DFT results

Crystal & System & Functional & Remark & Core-level Si 2p binding-energy shift (relative to the same atom without the defect) [eV] \\
\hline
SiO2 on (001) silicon (model 2) & Si atom (bonded to 1 H at 1.65 Å, 1 O at 1.72 Å and 3 Si at 2.39 to 2.43 Å; bonded to the added H; 2.1 Å into the Si from the interface) at interstitial H (charge -1; 3.1 Å into the Si from the interface) in a stack & r2SCAN ΔSCF on HSE06 geometries & atoms' shifts narrowly missed their lab check; one small model of the interface; the frozen core made Si's shifts 12% too large in test molecules & -1.00 \\